Q: What does DFT (r2SCAN) give for an O atom (neighbours In at 2.03 Å (which has 5 O), In at 2.15 Å (5 O), In at 2.28 Å (6 O)) in amorphous InGaZnO4 cooled from the melt at 270 K/ps (defect-free, quenched sample 8) (remark: not checked against measurements; a learned potential made the glass)?
A: The initial-state O 1s core-level binding energy shift relative to the O average in the defect-free film is -0.04 eV.